DFT results

compound; space group; functional; volume per atom [Å3/atom]
CuTl₄I₅; I4/m; PBEsol; 35.8
Al₃Hf₂; Fdd2; r2SCAN; 17.9
Rb3As; P63/mmc; r2SCAN; 43.0
Al₂Ir₂LaB; P4/mmm; r²SCAN+rVV10; 16.7